Formula & Symmetry & Case & Functional & Result \\
\hline
AcOBr & P4/nmm & (100) surface, 10.7 Å film & hybrid DFT (HSE06) & average nearest-neighbour interatomic distance 2.714 Å; height difference between the highest and lowest nuclei in the film 8.754 Å; smallest interatomic separation 2.341 Å \\
tetragonal Ni$_{12}$Mn$_{3}$Ta & P4/mmm & - & DFT (r2SCAN) & DOS near E$_{F}$ (about ±0.4 eV) 0.561 states/eV per atom; degree of spin polarisation around E$_{F}$ -19.36 %; largest atomic spin magnetic moment 3.674 μ_B \\
tetragonal Ir$_{2}$SrSi$_{2}$ & P4/nmm & (100) surface plane, 6.2 Å film & hybrid DFT (HSE06) & calculated E$_{gap}$ 0.00 eV \\
cubic PdRb$_{2}$H$_{6}$ & Fm$\bar{3}$m & Rb$_{\mathrm{i}}^{×}$ defect, 36-atom cell & DFT (LDA) & calculated widest band gap in the vicinity of the Fermi level 3.011 eV; calculated highest occupied to lowest unoccupied eigenvalue gap 0.000 eV \\